Simulation summary

## ZrRhPdAu (Pmmm), -0.8% uniaxial strain along [010]
SOGGA results
average volume per atom: 15.7 Å³ per atom

## Cu2Cd2Ca3As4 (P-3m1)
PET-OMAD-S (machine-learned potential) results
average volume per atom: 21.1 Å³ per atom

## Pt5W (P-62m), P = 3 GPa
LDA results
average volume per atom: 14.6 Å³ per atom

## rock-salt MgSe (Fm-3m), -0.75% uniaxial strain along [111]
LDA results
average volume per atom: 19.5 Å³ per atom